First-principles data

r2SCAN gives Zn2Cd3S4Te (space group R3m) a V/N of 25 Å3/atom. r2SCAN predicts that the Y-Pd-Al compound YPd2Al3 (space group P6/mmm) (+3% biaxial strain in (10-10), no Poisson relaxation) has a mean nearest-neighbor separation of 2.741 Å, a shortest Al nearest-neighbour distance of 2.662 Å and a maximum first-shell bond length around aluminum of 2.761 Å.